DFT results

Crystal  Space group  Functional  V/N [Å^3/atom]
Co2Er3Ge4  C2/m, No. 12  r2SCAN meta-GGA  18.2
ThZnBa2Te5  Cmc2_1, No. 36  r2SCAN+rVV10  35.9
Ga2Sr3Ge3  Cmcm, No. 63  r2SCAN meta-GGA  25.4
InLa3B  Pm-3m, No. 221  r2SCAN meta-GGA  30.6